{"compound": "WMoC", "space_group": "P3m1", "method": "revPBE", "density of states within about 0.2 eV of the Fermi level [states/eV per atom]": 0.470, "mean Fermi velocity [10⁵ m/s]": 6.510}
{"compound": "Si7C", "space_group": "Amm2", "method": "MS2", "density of states within about 0.2 eV of the Fermi level [states/eV per atom]": 0.040}
{"compound": "CoNiSi4", "space_group": "P4/mmm", "system": "(001) plane strained biaxially by +2%, remaining dimensions unchanged", "method": "GGA-PBEsol", "density of states within about 0.2 eV of the Fermi level [states/eV per atom]": 0.197, "energy relative to the unstrained cell [meV/atom]": 12.16, "mean in-plane stress, positive in tension [GPa]": 7.235}
{"compound": "ZrNbCN", "space_group": "R3m", "system": "with the lattice vectors of TiNbCN", "method": "optB88-vdW", "density of states within about 0.2 eV of the Fermi level [states/eV per atom]": 0.291, "mean Fermi velocity [10⁵ m/s]": 7.427}
{"compound": "V2OTeI2", "space_group": "P4mm", "system": "at 4 GPa", "method": "r²SCAN+rVV10", "density of states within about 0.2 eV of the Fermi level [states/eV per atom]": 0.647}
{"compound": "CaPt5", "space_group": "P6/mmm", "system": "+1% equibiaxial strain in (11-20)", "method": "LDA", "density of states within about 0.2 eV of the Fermi level [states/eV per atom]": 0.592}
{"compound": "Hg4SeTe3", "space_group": "R-3m", "system": "on the lattice of Pb4SeTe3", "method": "GGA-PBE", "remark": "doubtful", "density of states within about 0.2 eV of the Fermi level [states/eV per atom]": 0.712}
{"compound": "V2O5", "space_group": "I4/mmm", "method": "GGA-PBE", "density of states within about 0.2 eV of the Fermi level [states/eV per atom]": 0.312}
{"compound": "CsCl-type CoGa", "method": "r²SCAN", "density of states within about 0.2 eV of the Fermi level [states/eV per atom]": 0.523}
{"compound": "GaInNAs", "space_group": "R3m", "system": "at 1 GPa", "method": "PBE+rVV10L", "density of states within about 0.2 eV of the Fermi level [states/eV per atom]": 0.241}
{"compound": "PtAgCuAl", "space_group": "F-43m", "method": "GGA-PBEsol", "density of states within about 0.2 eV of the Fermi level [states/eV per atom]": 0.312, "mean Fermi velocity [10⁵ m/s]": 10.82}
{"compound": "hexagonal WN", "space_group": "P-6m2", "method": "r²SCAN+rVV10", "density of states within about 0.2 eV of the Fermi level [states/eV per atom]": 0.480, "mean Fermi velocity [10⁵ m/s]": 7.491}
{"compound": "IrCo", "space_group": "R-3m", "method": "GGA-PBE", "remark": "not the ground state", "density of states within about 0.2 eV of the Fermi level [states/eV per atom]": 1.428, "mean Fermi velocity [10⁵ m/s]": 3.816, "spin polarisation near the Fermi level [%]": -14.68, "largest spin moment on one atom [μB]": 1.568}
{"compound": "KLaNbRuO6", "space_group": "F-43m", "system": "under uniaxial strain of -1.5% in the [111] direction", "method": "r²SCAN", "remark": "doubtful", "density of states within about 0.2 eV of the Fermi level [states/eV per atom]": 0.266, "spin polarisation near the Fermi level [%]": -99.47, "largest spin moment on one atom [μB]": 0.807}
{"compound": "HfZr2WC4", "space_group": "Cm", "system": "under uniaxial strain of -0.5% in the [001] direction", "method": "GGA-PBEsol", "density of states within about 0.2 eV of the Fermi level [states/eV per atom]": 0.295, "energy relative to the unstrained cell [meV/atom]": 0.468, "uniaxial stress, positive in tension [GPa]": -2.289}
{"compound": "MoAg", "space_group": "Pm-3m", "method": "GGA-PBE", "density of states within about 0.2 eV of the Fermi level [states/eV per atom]": 1.331}
{"compound": "VS2", "space_group": "P63/mmc", "method": "LDA", "density of states within about 0.2 eV of the Fermi level [states/eV per atom]": 0.966, "largest spin moment on one atom [μB]": 0.004}
{"compound": "CoNiB2", "space_group": "P21/m", "system": "-2.4% [001] uniaxial strain, lateral dimensions fixed", "method": "LDA", "density of states within about 0.2 eV of the Fermi level [states/eV per atom]": 0.454}
{"compound": "α-ZrSi", "space_group": "Pnma", "method": "GGA-PBEsol", "density of states within about 0.2 eV of the Fermi level [states/eV per atom]": 0.260}
{"compound": "NiCu5", "space_group": "R-3m", "system": "on the lattice of PtCu5", "method": "GGA-PBE", "density of states within about 0.2 eV of the Fermi level [states/eV per atom]": 0.549}
{"compound": "TiCoSi", "space_group": "P-62m", "method": "GGA-PBE", "density of states within about 0.2 eV of the Fermi level [states/eV per atom]": 0.759}
{"compound": "Nb2GeSn", "space_group": "P3m1", "method": "LDA", "density of states within about 0.2 eV of the Fermi level [states/eV per atom]": 0.986}
{"compound": "CdZnTe2", "space_group": "R-3m", "method": "GGA-PBE", "density of states within about 0.2 eV of the Fermi level [states/eV per atom]": 0.478, "mean Fermi velocity [10⁵ m/s]": 5.273}
{"compound": "TaNbRu6", "space_group": "P4/mmm", "system": "-1.5% equibiaxial strain in (100)", "method": "GGA-PBEsol", "density of states within about 0.2 eV of the Fermi level [states/eV per atom]": 1.115, "energy relative to the unstrained cell [meV/atom]": 8.768, "mean in-plane stress, positive in tension [GPa]": -6.757}
{"compound": "Sn2C", "space_group": "Imma", "system": "with the lattice vectors of Ge2C", "method": "GGA-PBEsol", "density of states within about 0.2 eV of the Fermi level [states/eV per atom]": 0.393}
{"compound": "SrCaHfIrO6", "space_group": "I-4", "system": "+2.25% uniaxial strain along [100]", "method": "GGA-PBEsol", "density of states within about 0.2 eV of the Fermi level [states/eV per atom]": 0.455, "spin polarisation near the Fermi level [%]": -44.91, "largest spin moment on one atom [μB]": 0.503, "energy relative to the unstrained cell [meV/atom]": 3.060, "uniaxial stress, positive in tension [GPa]": 3.615}
{"compound": "Hf2ZrMoN4", "space_group": "P3m1", "system": "at 10 GPa", "method": "GGA-PBEsol", "density of states within about 0.2 eV of the Fermi level [states/eV per atom]": 0.389}
{"compound": "WMo", "space_group": "Ama2", "system": "+2.4% uniaxial strain along [010]", "method": "TPSS", "density of states within about 0.2 eV of the Fermi level [states/eV per atom]": 0.438}
{"compound": "Au2PbPSb", "space_group": "Amm2", "system": "(001) plane strained biaxially by +4.5%, remaining dimensions unchanged", "method": "WC", "density of states within about 0.2 eV of the Fermi level [states/eV per atom]": 0.461}
{"compound": "La2IrSn4", "space_group": "Amm2", "system": "(010) plane strained biaxially by +3%, remaining dimensions unchanged", "method": "GGA-PBEsol", "density of states within about 0.2 eV of the Fermi level [states/eV per atom]": 0.562, "energy relative to the unstrained cell [meV/atom]": 21.62, "mean in-plane stress, positive in tension [GPa]": 4.357}
{"compound": "W4MoC5", "space_group": "Cm", "system": "at 20 GPa", "method": "r²SCAN", "density of states within about 0.2 eV of the Fermi level [states/eV per atom]": 0.142}
{"compound": "Pb2HfNbO6", "space_group": "P4/mmm", "method": "GGA-PBE", "density of states within about 0.2 eV of the Fermi level [states/eV per atom]": 0.458}